Computed values

HSE run on La2SnS5 in Pbam finished: calculated min. direct gap = 0.73 eV
PBE0 run on Ca18Mg5PtO24 in P-1 finished: ΔH_f = -2.78 eV atom⁻¹
r2SCAN+U with independent particles and r2SCAN+U's gap run on V8Ni8Sr2Ba2O31F in #1, gap: own, wavelength: 800, thickness: 500 finished: abs. coeff. (800 nm) = 1.78 per μm, maximum theoretical power conversion efficiency (PCE) of a solar absorber layer 500 nm thick = 15.7 %, independent-particle electronic dielectric constant = 5.00
HSE run on gallium zirconium selenide (Ga2ZrSe4) in #194 finished: total magnetic moment per atom = 0.00 μB/atom
r2SCAN+U+rVV10 run on LiCuO2 in R-3m finished: incompressibility = 138 GPa
r²SCAN run on Ca-Pd compound CaPd5 in #191, (30-31) face finished: surface energy = 1.41 J/m2
r²SCAN run on Si3O3N2 in #36 finished: atomic volume = 12.0 A^3/atom
r²SCAN run on palladium aluminum silicide (Pd5AlSi) in #123 finished: ρ_calc = 9.40 g/cm^3, formation energy with respect to competing phases = 22 meV per atom, cohesive energy of the solid = 4.79 eV atom⁻¹, density of states at the Fermi energy = 0.25 per eV per atom
r²SCAN run on Fe-Co-Pt compound FeCoPt7 in #149, (0001) face finished: surface energy = 1.23 J/m2
r2SCAN+U run on AlIrV2O8 in C2/m finished: modulus of elasticity in shear = 64 GPa, Young's modulus = 162 GPa
r2SCAN+rVV10 run on strontium holmium telluride (SrHo2Te4) in #62 finished: ΔH_f = -1.77 eV atom⁻¹
r2SCAN+rVV10 run on lithium aluminum carbide (LiAlC) in #62 finished: atomic volume = 10.0 A^3/atom
HSE run on AgCu2PSe4 in I-42m finished: calculated electronic band gap = 1.25 eV
r²SCAN run on titanium gold nitride (Ti4Au4N3) in #123 (remark: the magnetic order is undecided) finished: site magnetic moment (max.) = 0.86 μB, spontaneous magnetization = 0.00 T, absolute spin polarisation at the Fermi level = 0.00 %, ferromagnetic stabilization energy relative to the lowest competing magnetic order = -3 meV per magnetic atom
r²SCAN run on HgSr23Si8O40 in #75 finished: modulus of elasticity in shear = 51 GPa, Young's modulus = 126 GPa
r²SCAN run on magnesium chromium fluoride (Mg3Cr2F12) in #113 finished: ρ_calc = 3.49 g/cm^3, formation energy with respect to competing phases = 28 meV per atom, cohesive energy of the solid = 4.80 eV atom⁻¹